Calculated properties

1. Ag4SiCO6 in Pm: r²SCAN+rVV10 (remark: doubtful: it includes the strain energy of another functional's geometry) energy of mixing ΔE_mix (reference states: Ag2CO3 and Ag2SiO3, both in space group P21/m) 2.160 meV atom⁻¹